Within DFT-PBE, BaNiZn (Pnma, no. 62) is found to have a volume of 24 Å³/atom.
Within DFT-r2SCAN, Ga3AlAs3Sb (Cm, no. 8) is found to have a volume of 24 Å³/atom.
CaAl2TiO6 (R32, no. 155) was studied in DFT-PBE, where its volume equals 10 Å³/atom.
Within WC, ZrVMo2Si4 (Pmm2, no. 25) (in the ZrTiMo2Si4 lattice) is found to have a density of states within about 0.2 eV of the Fermi level of 0.601 states/eV per atom.
Within PET-OMat-S (machine-learned potential), LaYAl2O6 (I-42m) (-0.8% uniaxial strain along [100]) is found to have an energy relative to the unstrained cell of 0.591 meV/atom and a uniaxial stress, positive in tension of -2.251 GPa.
Within DFT-PBEsol, Mg2CdZn3O6 (Pmmm, no. 47) ((001) in-plane biaxial strain of -1.6%) is found to have a volume of 10 Å³/atom.
Within PET-OMat-S (machine-learned potential), Ru4GeSi3 (R3) is found to have a bulk modulus of 187 GPa.
Within DFT-PBE, ordered Si0.5Ge0.125Sn0.375 (Cm, no. 8) ((001) in-plane biaxial strain of -1.2%) is found to have a volume of 26 Å³/atom.